According to DFT-r2SCAN, a N atom occupying an O lattice site (N_O) in La2O3 in P6/mmm (1-in-18 doping, with +2% equibiaxial strain parallel to (0001)) has a M_tot per cell of 1 μ_B and a maximum atom-resolved spin moment of 0.550 μ_B.